[TASK] tetragonal Rb₂NaLiSe₂ [P4̄m2]: me* = 0.33 m_0
[PBEsol+D3(BJ)] MgGa2S3Te [P1]: me* = 0.23 m_0
[LDA] monoclinic CdMg₃ZnSTe₄ [Cm]: me* = 0.13 m_0
[PBEsol] monoclinic Cu₂Au₂SnPbO₄ [C2]: me* = 0.44 m_0
[r²SCAN+D3(BJ)-ATM] monoclinic Rb₃NaAuICl₂ [Pm] (remark: doubtful): me* = 0.69 m_0
[r2SCAN] Sr2CaI6 [P-62m]: me* = 0.47 m_0
[LMBJ] SrMgTi2O6 [Fm-3m]: me* = 0.77 m_0
[HSE06] monoclinic Cu₂ZnIn₂Se₃S₂ [Cm]: me* = 0.12 m_0